Simulation summary

crystal & method & remark & result \\
\hline
Mo₃W/amorphous Al₂O₃ interface & r2SCAN & a learned potential made the glass; this method failed a lab check: effective work function on HfO₂ & eWF 4.085 eV \\
Zn₀.₉₃₇₅Cd₀.₀₆₂₅S₀.₃₇₅Se₀.₆₂₅/GaAs heterojunction, coherently strained to (110)-oriented GaAs & HSE06 + SOC & this method failed a lab check: barrier for electrons & CBO (GaAs relative to Zn₀.₉₃₇₅Cd₀.₀₆₂₅S₀.₃₇₅Se₀.₆₂₅) 0.031 eV \\
CuZn (110) on Ti₂N (110) & r2SCAN+rVV10 & - & interfacial work of separation 2.95 J m⁻²; metal–substrate work of adhesion W_a (not exceeding 2σ_metal) 2.95 J m⁻²; Young contact angle θ_Y 34 °; equilibrium interface separation d_eq 1.30 Å \\
I4/mmm CaO2(001) on P-3m1 ZrSe2(0001) & r2SCAN+rVV10 with HSE06 band edges & - & VBO (CaO₂ relative to ZrSe₂) -0.55 eV; CBO (CaO₂ relative to ZrSe₂) 3.71 eV \\
MoRh₃ contact on Ge (111) & r2SCAN with HSE06 band edges & this method failed its lab check & electron barrier height 0.63 eV; hole barrier height 0.02 eV \\
Ti₂AlN (0001)/Nb₃Au (110) junction & r2SCAN+rVV10 & - & interfacial work of separation 4.60 J m⁻²; minimum atom–atom distance between film and substrate 2.64 Å; work function of Ti₂AlN minus that of Nb₃Au 0.71 eV \\
Os on AlN(0001) & r2SCAN with HSE06 band edges & this method failed its lab check & electron barrier height 3.48 eV; hole barrier height 2.13 eV \\
I4/mcm CuAl2(211) on P42/m La2Pd2O5(110) & r2SCAN+rVV10 & - & minimum atom–atom distance between film and substrate 1.80 Å; dipole-induced potential shift at the interface 1.72 eV \\